Within MACE-MPA-0 (machine-learned potential), the (100) face of tetragonal CaBGeP [P4/nmm] (8.0 Å thick layer) is found to have a surface energy of 0.6 J/m².

The (11-20) surface of delafossite PdCoO2 [R-3m] (8.6 Å film) was studied in MACE-MPA-0 (machine-learned potential), where its surface energy equals 0.9 J/m².

The (11-20) face of delafossite CoPtO₂ (5.6 Å thick layer) was studied in DFT (LDA) (remark: doubtful: it includes the strain energy of another functional's geometry), where its surface energy equals 2.2 J/m².

Within DFT (PBE), the (010) surface of KNa2Cl3 [Immm] (11.8 Å film) (remark: doubtful: it includes the strain energy of another functional's geometry) is found to have a surface energy of 0.1 J/m².